First-principles data

crystal; symmetry; case; theory; remark; Fermi contact hyperfine parameter a of ¹¹⁵In [MHz]; axial component of the ¹¹⁵In hyperfine tensor, (A∥ − a_iso)/2 [MHz]
bixbyite In2O3; Ia-3; Ga on In's site next to Mo on In's site, charge +1, spin 1, on the In site with 6 O at a mean 2.18 Å and the In site with 6 O at a mean 2.19 Å, about C1 symmetry, nucleus: In with 6 O at 2.13 to 2.26 Å, 3.38 Å from the atom with the most spin; PBEsol on HSE06 geometries; "not a gapped ground state in this method; the isotropic part lacks core polarization"; 140; 2.42